First-principles data

When Ga2GeSe (I-42d) is calculated with DD-RSH-CAM with spin-orbit coupling, the calculated difference between the lowest direct and fundamental band gaps (E_dir − E_g) in DD-RSH-CAM is 0.00 eV.

We ran DD-RSH-CAM with spin-orbit coupling on tetragonal BaCdFSb (P4/nmm, #129) and found that its calculated difference between the lowest direct and fundamental band gaps (E_dir − E_g) in DD-RSH-CAM is 0.00 eV.

We ran DD-RSH-CAM with spin-orbit coupling on trigonal As2Ge2Se5 (P-3m1, #164) and found that its calculated difference between the lowest direct and fundamental band gaps (E_dir − E_g) in DD-RSH-CAM is 0.02 eV.

When monoclinic Cl3RbZn (P2_1, #4) is calculated with DD-RSH-CAM with spin-orbit coupling, the calculated difference between the lowest direct and fundamental band gaps (E_dir − E_g) in DD-RSH-CAM is 0.00 eV.

When tetragonal As4HgMgSi2 (I-4, #82) is calculated with DD-RSH-CAM with spin-orbit coupling, the calculated difference between the lowest direct and fundamental band gaps (E_dir − E_g) in DD-RSH-CAM is 0.00 eV.

We ran DD-RSH-CAM with spin-orbit coupling on Cd2TiO4 (Fd-3m) and found that its calculated difference between the lowest direct and fundamental band gaps (E_dir − E_g) in DD-RSH-CAM is 0.00 eV.

We ran DD-RSH-CAM with spin-orbit coupling on trigonal H4La2Se (P-3m1, #164) and found that its calculated difference between the lowest direct and fundamental band gaps (E_dir − E_g) in DD-RSH-CAM is 0.39 eV.

We ran DD-RSH-CAM with spin-orbit coupling on tetragonal AsBaFZn (P4/nmm, #129) and found that its calculated difference between the lowest direct and fundamental band gaps (E_dir − E_g) in DD-RSH-CAM is 0.00 eV.

We ran DD-RSH-CAM with spin-orbit coupling on monoclinic O5Pb2U (C2/c, #15) and found that its calculated difference between the lowest direct and fundamental band gaps (E_dir − E_g) in DD-RSH-CAM is 0.07 eV.

When tetragonal AgAs2In3S2 (P-4m2, #115) is calculated with DD-RSH-CAM with spin-orbit coupling, the calculated difference between the lowest direct and fundamental band gaps (E_dir − E_g) in DD-RSH-CAM is 0.00 eV.

When orthorhombic Ag2BaS4Sn (I222, #23) is calculated with DD-RSH-CAM with spin-orbit coupling, the calculated difference between the lowest direct and fundamental band gaps (E_dir − E_g) in DD-RSH-CAM is 0.63 eV.

We ran DD-RSH-CAM with spin-orbit coupling on monoclinic GaO3Si (C2/c, #15) and found that its calculated difference between the lowest direct and fundamental band gaps (E_dir − E_g) in DD-RSH-CAM is 0.16 eV.

We ran DD-RSH-CAM with spin-orbit coupling on orthorhombic O5Y2Zr (Pnma, #62) and found that its calculated difference between the lowest direct and fundamental band gaps (E_dir − E_g) in DD-RSH-CAM is 0.00 eV.

When cubic Cl8MgTl6 (Fm-3m, #225) is calculated with DD-RSH-CAM with spin-orbit coupling, the calculated difference between the lowest direct and fundamental band gaps (E_dir − E_g) in DD-RSH-CAM is 0.00 eV.

We ran DD-RSH-CAM with spin-orbit coupling on tetragonal GaNaTe4Zn2 (I-42m, #121) and found that its calculated difference between the lowest direct and fundamental band gaps (E_dir − E_g) in DD-RSH-CAM is 0.00 eV.

We ran DD-RSH-CAM with spin-orbit coupling on orthorhombic CdK2O2 (Pbcn, #60) and found that its calculated difference between the lowest direct and fundamental band gaps (E_dir − E_g) in DD-RSH-CAM is 0.08 eV.

We ran DD-RSH-CAM with spin-orbit coupling on monoclinic CuNa2Se4Ta (C2/c, #15) and found that its calculated difference between the lowest direct and fundamental band gaps (E_dir − E_g) in DD-RSH-CAM is 0.07 eV.

We ran DD-RSH-CAM with spin-orbit coupling on monoclinic Bi2Ge2O7 (C2/m, #12) and found that its calculated difference between the lowest direct and fundamental band gaps (E_dir − E_g) in DD-RSH-CAM is 0.00 eV.

We ran DD-RSH-CAM with spin-orbit coupling on tetragonal La2PbTe4 (I-42d, #122) and found that its calculated difference between the lowest direct and fundamental band gaps (E_dir − E_g) in DD-RSH-CAM is 0.00 eV.

We ran DD-RSH-CAM with spin-orbit coupling on tetragonal MgN2Zr (I4_1/amd, #141) and found that its calculated difference between the lowest direct and fundamental band gaps (E_dir − E_g) in DD-RSH-CAM is 0.00 eV.

We ran DD-RSH-CAM with spin-orbit coupling on monoclinic CdSe3Zn2 (Cc, #9) and found that its calculated difference between the lowest direct and fundamental band gaps (E_dir − E_g) in DD-RSH-CAM is 0.00 eV.

When HfO2 (Pbcn) is calculated with DD-RSH-CAM with spin-orbit coupling, the calculated difference between the lowest direct and fundamental band gaps (E_dir − E_g) in DD-RSH-CAM is 0.02 eV.

We ran DD-RSH-CAM with spin-orbit coupling on HgCd3Te4 (P-43m) and found that its calculated difference between the lowest direct and fundamental band gaps (E_dir − E_g) in DD-RSH-CAM is 0.00 eV.

We ran DD-RSH-CAM with spin-orbit coupling on tetragonal HfO3Sr and found that its calculated difference between the lowest direct and fundamental band gaps (E_dir − E_g) in DD-RSH-CAM is 0.06 eV.